Computed values

[optB88-vdW] TiTa₃Nb₂Ge₃ [R3] (remark: doubtful: it includes the strain energy of another functional's geometry): formation energy referenced to the R3 phases of TiNb₅Ge₃ and TiTa₅Ge₃ = 2.562 meV/atom
[DFT-HSE06] Nb₂V₃Al [P6₃/mmc]: theoretical Eg = 0.00 eV